crystal  space group  functional  result
BiGaS₃  Ama2  r2SCAN+rVV10  hole density-of-states effective mass 2.5 m_0; hole effective density of states (Nv) at 300 K 1e+20 cm⁻³; energy separation ΔE to the next valence band 0.16 eV
NbFe4Pt  F-43m  r²SCAN  unsigned on-site spin magnetic moment (Nb, w/ SOC) 0.81 Bohr magnetons; unsigned on-site spin magnetic moment (Fe, w/ SOC) 2.60 Bohr magnetons; unsigned on-site spin magnetic moment (Pt, w/ SOC) 0.26 Bohr magnetons; net μ_spin (SOC) 9.20 μB per formula unit